* cubic Ba2ScGeO6 [No. 225]: r2SCAN magnetisation 0.089 T, spin polarisation at Fermi level -99 %
* orthorhombic ZrFeGa [No. 74]: r2SCAN magnetisation 0.36 T, spin polarisation at Fermi level 2 %
* orthorhombic Ti11Ir4Zn9 [No. 65]: r2SCAN magnetisation 0.091 T, spin polarisation at Fermi level -1 %
* orthorhombic Cu3SnF8 [No. 21]: r2SCAN magnetisation 0.068 T, spin polarisation at Fermi level -100 %